Calculated properties

With r2SCAN, we obtain for orthorhombic lanthanum copper oxide LaCuO₃ in Pbcm a vibrational free energy (50 K) of 61 meV/atom, a vibrational free energy (100 K) of 59 meV/atom, a vibrational free energy (200 K) of 49 meV/atom, a vibrational free energy (298 K) of 32 meV/atom, a vibrational free energy (600 K) of -60 meV/atom and a vibrational free energy (1000 K) of -237 meV/atom.
Calculations on tetragonal ordered Hf₀.₅Zr₀.₅SiO₄ in I4̄m2 (evaluated at temperature T = 300 K) with r2SCAN yield a lattice thermal conductivity of 17 W/(m K), an isotopically pure lattice thermal conductivity of 17 W/(m K), a lattice thermal conductivity in 100 nm grains of 9.6 W/(m K), a lattice thermal diffusivity of 6.7 mm²/s, an isochoric heat capacity of 2.54 MJ/(m³ K) and a heat capacity weighted anharmonic linewidth percent of frequency of 0.98.
With r2SCAN, we obtain for tetragonal SrB₂C₂ in I4/mcm (evaluated at temperature T = 600 K) a lattice thermal conductivity within one 100 nm grain (a) of 20 W/(m K), a lattice thermal conductivity within one 100 nm grain (b) of 20 W/(m K) and a lattice thermal conductivity within one 100 nm grain (c) of 3.8 W/(m K).
With HSE06, we obtain for the Zn 2p3/2 core level of chalcopyrite ZnSnAs2 in I-42d a binding energy from the valence band top of 1018.56 eV.
With r2SCAN, we obtain for rhombohedral potassium palladium oxide KPd₂O₃ in R3̄m (evaluated at temperature T = 600 K) a median free path (heat carriers) of 13 nm, a median speed (heat carriers) of 2.8 km/s and a median lifetime (heat carriers) of 4.7 ps.
With HSE06, we obtain for tetragonal ScCu₂YO₂Se₂ in P4mm an electronic permittivity of 6.99, a refractive index of 2.64, a birefringence of 0.170, a reflectance below the gap of 0.204 and an electronic polarisability of 19.8 Å³ per formula unit.
With r2SCAN, we obtain for trigonal ordered Mg₀.₂Zn₀.₈S in P3m1 a highest polar longitudinal frequency of 421 cm-1.
With HSE06 + SOC, we obtain for monoclinic ordered ZnSnAs₁.₅P₀.₅ in C2 a undoped carriers of each sign (600 K) of 6.7e+14 per cm³ and a undoped carriers of each sign (900 K) of 3.3e+16 per cm³.
With r²SCAN + SOC, we obtain for electrons in BaZrGe2O7 in C2 a Seebeck coefficient at 900 K (doping 1e+18 per cm³) of -562 μV/K, a Seebeck coefficient at 900 K (doping 1e+19 per cm³) of -366 μV/K, a Seebeck coefficient at 900 K (doping 1e+20 per cm³) of -185 μV/K and a Seebeck coefficient at 900 K (doping 1e+21 per cm³) of -83 μV/K.
With r2SCAN, we obtain for orthorhombic gallium aluminum nitride Ga₂AlN₃ in Imm2 (remark: without LO-TO splitting) a highest zone-center phonon of 714 cm-1.
With HSE06 + SOC, we obtain for trigonal ordered Mg₀.₅Hg₀.₅Se in P3m1 a undoped Seebeck coefficient with scattering by density of states (600 K) of -867 μV/K and a undoped Seebeck coefficient with scattering by density of states (900 K) of -576 μV/K.
Calculations on monoclinic lanthanum yttrium scandium oxide LaY₃Sc₄O₁₂ in Pm with r2SCAN (remark: signs depend on the cell's orientation) yield a piezoelectric strain coefficient (d31) of -0.3 pC/N, a piezoelectric strain coefficient (d32) of 0.4 pC/N, a piezoelectric strain coefficient (d33) of 1.0 pC/N and a piezoelectric strain coefficient (d35) of -0.8 pC/N.
Calculations on triclinic nickel vanadium oxide NiV₂O₆ in P1̄ with r²SCAN+U yield a mean on site force constant (Ni) of 200 N/m, a mean on site force constant (V) of 627 N/m and a mean on site force constant (O) of 255 N/m.
Calculations on monoclinic In₃AsP₂ in Cc with r²SCAN+rVV10 and r²SCAN yield an electron Frohlich coupling of 0.092, an electron polaron binding of 3.5 meV, an electron polaron mass of 0.055 m_e, a hole Frohlich coupling of 0.264, a hole polaron binding of 10 meV and a hole polaron mass of 0.45 m_e.
With r²SCAN+U and HSE06, we obtain for tetragonal chromium fluoride CrF₃ in P4/mbm a static dielectric constant of 5.
With r2SCAN, we obtain for tetragonal BeCu₂SiS₄ in I4̄2m a band gap's slope at 300 K (by thermal expansion) of 0.04 meV/K, a band gap's zero point shift (by thermal expansion) of 9 meV and a band gap's shift at 300 K (by thermal expansion) of 16 meV.